We ran DFT (PBEsol) on YCo2Cu3 in Cmmm and found that its shear modulus is 65 GPa and its Young's modulus is 170 GPa.

When SrBeO2 in I-42d is calculated with diffusion Monte Carlo on cohesion (with LDA's fixed nodes, against r2SCAN), the correction by diffusion Monte Carlo to the cohesive energy is -0.14 eV per atom.

When BiScTe3 in R3m is calculated with r2SCAN+rVV10, the formation energy is -0.83 eV per atom.

When the (201) surface of Cr6GaGe in Pm-3 is calculated with r2SCAN meta-GGA, the surface energy is 1.63 J/m².

When the magnesium molybdenum oxide MgMo2O4 in Fd-3m, no. 227 is calculated with derived from the RPA on the spins' coupling (on r2SCAN+U's orbitals), the lead of the best antiparallel order over parallel spins by the RPA is 328 meV per magnetic atom.

When the silver ruthenium oxide AgRuO3 in R-3, no. 148 is calculated with r2SCAN meta-GGA, the net magnetic moment is 0.00 μB per atom.

When the lutetium copper oxide LuCuO3 in P2_1/c, no. 14 is calculated with r2SCAN+U, the shear modulus is 71.6 GPa and the Young's modulus is 187 GPa.

When CaLu2(NO3)8 in I-4 is calculated with HSE06 hybrid DFT, the calculated band gap is 5.75 eV.

We ran r2SCAN+U+rVV10 on V(AsO4)F in Pnma and found that its volume is 12.6 Å³ per atom.

When Ga2BeSiP4 in I-4, no. 82 is calculated with r2SCAN+rVV10, the formation energy is -0.48 eV per atom.

When Sr5GeP2 in C2/c, no. 15 is calculated with HSE06 hybrid DFT, the calculated least direct gap is 0.36 eV and the density is 3.70 g/cm³.

We ran r2SCAN+rVV10 on Te2Se2O3 in P2_1, no. 4 and found that its net magnetic moment is 0.00 μB per atom.

We ran HSE06 hybrid DFT on the actinium bismuth telluride Ac3BiTe3 in R3c, no. 161 and found that its calculated least direct gap is 1.13 eV.

We ran r2SCAN meta-GGA on GeSi2O6 in C2/c, no. 15 and found that its volume is 12.8 Å³ per atom.

We ran r2SCAN+rVV10 on the Ta-V-Bi compound Ta2VBi in I4/mcm, no. 140 and found that its formation energy is 0.23 eV per atom.

When Al2Zn2PN5 in Pmmn, no. 59 is calculated with r2SCAN+rVV10, the density is 4.67 g/cm³, the energy above competing phases is 265 meV/atom and the cohesive energy is 4.61 eV/atom.

When TeO2F in Imm2, no. 44 is calculated with r2SCAN meta-GGA, the calculated band gap is 2.61 eV.

When Fe2CN in P-42m is calculated with r2SCAN meta-GGA, the lead of the best altermagnetic order over the best other is -4.9 meV per magnetic atom.

We ran r2SCAN+rVV10 on Sn in P-4m2, no. 115 and found that its density is 5.96 g/cm³, its cohesive energy is 3.32 eV/atom and its states at Fermi level is 0.474 per eV per atom. Experimentally, Sn (I41/amd) has a cohesive energy of 3.12 eV per atom (0 K). Experimentally, Sn (β (white), I41/amd) has a density of 7.31 g/cm³ (293 K).

We ran r2SCAN+rVV10 on the zinc tin antimonide ZnSn2Sb2 in I4_1/amd, no. 141 and found that its formation energy is -0.05 eV per atom.

We ran HSE06 hybrid DFT on Y2ScZrO5N in P-6m2 and found that its calculated least direct gap is 3.33 eV.

We ran HSE06 fit to orders on the manganese technetium oxide MnTcO3 in R32, no. 155 (transition: Néel) and found that its mean-field Néel temperature by the fit to orders in HSE06 is 530 K, its Curie-Weiss temperature by the fit to orders in HSE06 is -731 K, its magnon bandwidth by the fit to orders in HSE06 is 106 meV and its magnon speed by the fit to orders in HSE06 is 13.0 km/s.

We ran r2SCAN+rVV10 on the indium gallium sulfide InGaS3 in Pnnm, no. 58 and found that its net magnetic moment is 0.00 μB per atom.

When the manganese iron tin selenide MnFeSnSe3 in P-1, no. 2 is calculated with r2SCAN+rVV10, the net magnetic moment is 0.00 μB per atom.

We ran r2SCAN meta-GGA on the Fe-Co-Ir compound Fe3CoIr2 in Cmmm, no. 65 and found that its volume is 12.9 Å³ per atom.

When the sodium iron selenide NaFeSe2 in C2/c, no. 15 is calculated with r2SCAN+rVV10, the shear modulus is 6 GPa and the Young's modulus is 18 GPa.

When Ti2Si2O7 in P-1, no. 2 is calculated with r2SCAN+U, the density is 3.59 g/cm³ and the energy above competing phases is 1 meV/atom.

We ran GW (G₀W₀@r2SCAN) on K3AsS4 in Pnma, no. 62 (start: r²SCAN) and found that its calculated band gap is 4.40 eV.

When the Tc-Mn-Fe compound TcMn2Fe in Pmmm, no. 47 is calculated with r2SCAN meta-GGA, the formation energy is 0.07 eV per atom.

When TcLaNa14Si4O20 in I-4, no. 82 is calculated with an optimally tuned hybrid with spin-orbit coupling, the calculated band gap is 3.66 eV.

We ran derived from r2SCAN and from diffusion Monte Carlo on cohesion (with LDA's fixed nodes) on alpha-B6O and found that its cohesive energy per volume by diffusion Monte Carlo is 0.867 eV/Å³.

When the sodium iron nickel antimonide NaFe3Ni4Sb4 in P-43m, no. 215 is calculated with r2SCAN meta-GGA, the formation energy is -0.10 eV per atom.